Simulation summary

Crystal, Symmetry, Functional, ρ_calc [g cm⁻³], E_hull (compound itself excluded from the hull) [meV/atom], Cohesive energy of the solid [eV atom⁻¹], Total DOS at the Fermi energy [per eV per atom]
ThMg15, P-6m2, r²SCAN, 2.59, 54, 1.93, 0.40